Computed values

At the r²SCAN+rVV10 level, a 3-atom magnesium nucleus on the surface of monolayer MoTe2 (lowest-energy flat-lying configuration) shows a shortest Mg-Mg distance in the cluster of 3.07 Å, a shortest adsorbate–Te(surface) distance of 3.06 Å, a Σq_Bader over the cluster atoms of 1.53 e, a total Hirshfeld spin moment of the cluster of 0.0 Bohr magnetons and an adhesion energy of the cluster to the support, without cluster relaxation energy (positive = attractive) of 1.57 eV.